With SCAN, we obtain for Sr2LaFeO6 (space group Fm-3m) (remark: not the ground state) a calculated Eg of 0.93 eV.
With HSEsol, we obtain for Ca4CuZn (space group P4/mmm) (at the lattice parameters of Ca4AuZn) a calculated Eg of 0.00 eV.
With DFT (PBEsol), we obtain for In2GaP3 (space group P3m1) (under biaxial strain of -2.25% in the (0001) plane, other dimensions fixed) a calculated Eg of 0.70 eV.
With hybrid DFT (HSE06), we obtain for Mo4W5 (space group P-3m1) a calculated Eg of 0.00 eV.